DFT results

Formula & System & Functional & Remark & Gibbs energy of the reactant complex relative to the separated reactants (25 °C) [kJ/mol] & Gibbs energy of the first transition state relative to the separated reactants (In-Cl forms, 25 °C) [kJ/mol] & Gibbs energy of the intermediate relative to the separated reactants (with the bond whole and a new group other than water on the metal, 25 °C) [kJ/mol] & Gibbs energy of the second transition state relative to the separated reactants (In-N breaks, 25 °C) [kJ/mol] & Gibbs energy of the product complex relative to the separated reactants (25 °C) [kJ/mol] \\
\hline
HCl-mediated In–N bond scission in the InN model cluster In(NH$_{2}$)$_{2}$(NH$_{3}$)-NHIn(NH$_{2}$)$_{2}$(NH$_{3}$) in water & explicit solvation by 3 extra waters, 1 molar etchant in preassociated form, bond from metal to entering group formed first & r2SCAN-D4/SMD//B3LYP-D4 & this method missed its lab check; includes the metal's uptake of water; the metal may hold too few waters; forms with a further bridge, which can be much lower, were left out & -295.3 & -275.0 & -284.8 & -235.2 & -260.6 \\